Calculations on the band of the C-C stretch of CH3 bonded to C (mixed with the rock of CH3 bonded to C; the lower in wavenumber of 2 such; 4 modes per cell) at the reacting site after the step O-H* + Hf(NEt2)4 → O-Hf(NEt2)3* + HNEt2 on α-cristobalite SiO2(101) surface with 4.9 single silanol groups per nm² (1.6 nm² surface cell) with rev-vdW-DF2 (remark: not checked against measurements; the product may have lower forms) yield an infrared intensity (per cell, field normal to the surface) of 23 km/mol.